Computed values

Calculations on a vacancy of In in bixbyite In2O3 (Ia-3) (charge +2, spin 3/2, on the In site with 6 O at a mean 2.19 Å, about C2 symmetry, nucleus: In with 6 O at 2.12 to 2.47 Å, 4.16 Å from the atom with the most spin, mean of 2 alike) with DD-PBE0 on HSE06 geometries (remark: a lower, rearranged state exists; the state is in doubt; the ground state is unsure; the isotropic part lacks core polarization) yield a ¹¹⁵In isotropic hyperfine constant of -10.5 MHz and an axial hyperfine parameter b for indium-115 (with A∥ = a + 2b) of 0.25 MHz.